Simulation summary

* a single Zr adatom on monolayer WS2: r2SCAN+rVV10 (remark: this method missed its lab check on metal adatoms; one such structure, met by chance) ΔE<sub>ads</sub> relative to the free atom, after incorporation into or rearrangement of the surface -3.842 eV
* a single Pt adatom at a close-packed step of Ag(100): r2SCAN+rVV10 (remark: this method missed its lab check on metal adatoms; one such structure, met by chance) ΔE<sub>ads</sub> relative to the free atom, after incorporation into or rearrangement of the surface -5.583 eV